Simulation summary

- diamond(111), with one H on each top C atom, after replacing 18.3 H per nm² by Cl, 0.88 nm² cell: r²SCAN+rVV10 (remark: a rebuilt layer, which a real surface needn't reach; from a provisional projection) mean ICOHP of the intact back bonds to C before the modification (surface C bonded to 1 Cl of the added atoms) -10.67 eV, mean ICOHP of the intact back bonds to C after the modification (surface C bonded to 1 Cl of the added atoms) -10.72 eV